DFT-PBE gives CrHfB₄ [Cmmm, orthorhombic] a formation enthalpy of -0.68 eV/atom.
r²SCAN+rVV10 predicts that TaOF₃ (tantalum oxytrifluoride) [Immm, orthorhombic] has a modulus of rigidity of 65 GPa and a Young modulus of 157 GPa.